TaSiC$_2$ (space group P3m1, no. 156), (0001) biaxial strain, ε = -1%
functional: PET-OMAD-S (machine-learned potential)
energy relative to the unstrained cell: 2.892 meV/atom
mean in-plane stress, positive in tension: -3.868 GPa

Pb$_2$ZrTiO$_6$ (PZT 50/50) (space group P4mm, no. 99), uniaxial [110] strain of +1%
functional: DFT-PBE
energy relative to the unstrained cell: 0.686 meV/atom
uniaxial stress, positive in tension: 1.397 GPa

In5AlN6 (space group P-4m2), +0.75% biaxial strain in the (001) plane
functional: GFN1-xTB (tight binding)
energy relative to the unstrained cell: 0.613 meV/atom
mean in-plane stress, positive in tension: 0.794 GPa

Ga5P2As2Sb (space group Cm), -3% biaxial strain in the (001) plane
functional: GFN1-xTB (tight binding)
energy relative to the unstrained cell: 14.97 meV/atom
mean in-plane stress, positive in tension: -3.407 GPa

beta-sodium bisulfate, strained +2.4% in shear between [100] and [010]
functional: MACE-MPA-0+D3(BJ) (machine-learned potential)
energy relative to the unstrained cell: 0.492 meV/atom
shear stress: 0.548 GPa

SnSi$_7$Ge$_8$ (space group P$\bar{4}$m2, no. 115), strained +1.5% in shear between [001] and [100]
functional: PET-OMAD-S (machine-learned potential)
energy relative to the unstrained cell: 0.755 meV/atom
shear stress: 0.733 GPa

TiO$_2$ (titanium dioxide) (space group P6$_4$22, no. 181), (0001) biaxial strain, ε = -1%
functional: Buckingham (force field)
energy relative to the unstrained cell: 0.490 meV/atom
mean in-plane stress, positive in tension: -0.366 GPa

TiZr$_2$GeO$_8$ (space group Cm, no. 8), (010) biaxial strain, ε = -2.4%
functional: DFT-PBEsol
energy relative to the unstrained cell: 16.84 meV/atom
mean in-plane stress, positive in tension: -8.715 GPa

TaTiS$_2$Te$_2$, isolated sheet, ε$_{biax}$ = -2% in plane
functional: SevenNet-l3i5 (machine-learned potential)
energy relative to the unstrained cell: 5.971 meV/atom
mean in-plane stress, positive in tension: -1.377 N/m

Ti6CN5 (space group P2/m), +2.25% shear strain between [010] and [100]
functional: GFN1-xTB (tight binding)
energy relative to the unstrained cell: 1.643 meV/atom
shear stress: 2.482 GPa

tantalum niobium phosphide (TaNb$_3$P$_4$) (space group C2, no. 5), (001) biaxial strain, ε = -3%
functional: PET-OMat-S (machine-learned potential)
energy relative to the unstrained cell: 42.91 meV/atom
mean in-plane stress, positive in tension: -14.98 GPa

GaIn$_3$Te$_2$Se$_2$ (space group P3m1, no. 156), (0001) biaxial strain, ε = -0.8%
functional: PBE+D3(BJ)
energy relative to the unstrained cell: 0.993 meV/atom
mean in-plane stress, positive in tension: -0.597 GPa